Calculations on a neutral F interstitial in CsGeO6I in P312 (27-atom cell, from the pure elements) with DFT-r2SCAN yield a formation energy of 0.30 eV.